Computed values

Within LAK, ZrInAl2 in P4/mmm is found to have a density of states within about 0.2 eV of the Fermi level of 0.495 states/eV per atom.

Within SCAN, tetragonal WTi4C5 in No. 87 is found to have a density of states within about 0.2 eV of the Fermi level of 0.263 states/eV per atom.

tetragonal TiAu2 in No. 139 ((100)-plane biaxial strain: -1.2%) was studied in r2SCAN+D3(BJ), where its density of states within about 0.2 eV of the Fermi level equals 0.459 states/eV per atom, its mean Fermi velocity equals 3.152 10⁵ m/s, its spin polarisation near the Fermi level equals 42.21 % and its largest spin moment on one atom equals 0.454 μB.

Within HSE06, tetragonal Sc2Ti2BiSb in No. 107 is found to have a density of states within about 0.2 eV of the Fermi level of 0.894 states/eV per atom.

Nb2TaMo4 in R3m was studied in PBEsol, where its density of states within about 0.2 eV of the Fermi level equals 0.514 states/eV per atom, its shear modulus (Hill average) equals 94.94 GPa, its Young's modulus (Hill average) equals 251.9 GPa, its elastic constant C11 equals 363.1 GPa, its elastic constant C12 equals 173.4 GPa and its elastic constant C13 equals 193.3 GPa.

Sr2Ru4Si2AsP in Amm2 (-3% uniaxial strain along [010]) was studied in r2SCAN+D3(BJ), where its density of states within about 0.2 eV of the Fermi level equals 0.446 states/eV per atom and its uniaxial stress, positive in tension equals -8.032 GPa.

hexagonal CaAgGe in No. 194 was studied in PBEsol (remark: doubtful), where its density of states within about 0.2 eV of the Fermi level equals 0.430 states/eV per atom.

Within HSE06, tetragonal IrRh in No. 123 is found to have a density of states within about 0.2 eV of the Fermi level of 0.865 states/eV per atom and a mean Fermi velocity of 6.946 10⁵ m/s.

orthorhombic Ca2NiPtGa in No. 44 (pressure: 1.5 GPa) was studied in r²SCAN, where its density of states within about 0.2 eV of the Fermi level equals 0.463 states/eV per atom.

Within HSE06, orthorhombic Pt3Zn2Al in No. 65 is found to have a density of states within about 0.2 eV of the Fermi level of 0.213 states/eV per atom.

cubic Fe in No. 225 (pressure: 2.5 GPa) was studied in TPSS (remark: doubtful), where its density of states within about 0.2 eV of the Fermi level equals 1.626 states/eV per atom and its mean Fermi velocity equals 3.744 10⁵ m/s.

Within PBEsol, Ca2CuAuN in P4/mmm is found to have a density of states within about 0.2 eV of the Fermi level of 0.432 states/eV per atom, a shear modulus (Hill average) of 41.30 GPa, a Young's modulus (Hill average) of 105.5 GPa, an elastic constant C11 of 137.6 GPa, an elastic constant C12 of 28.37 GPa and an elastic constant C13 of 48.57 GPa.

Within MS0, BaZn3Si in I4mm is found to have a density of states within about 0.2 eV of the Fermi level of 0.378 states/eV per atom.

Within r2SCAN+SOC, trigonal Ti3RuAl2N2 in No. 156 is found to have a density of states within about 0.2 eV of the Fermi level of 0.613 states/eV per atom.

Within PBEsol, tetragonal La2MgZnN in No. 123 is found to have a density of states within about 0.2 eV of the Fermi level of 0.724 states/eV per atom.

Within HSE06, cubic Ti6PdPt in No. 200 ((110)-plane biaxial strain: +0.75%) is found to have a density of states within about 0.2 eV of the Fermi level of 0.824 states/eV per atom, an energy relative to the unstrained cell of 1.066 meV/atom and a mean in-plane stress, positive in tension of 1.385 GPa.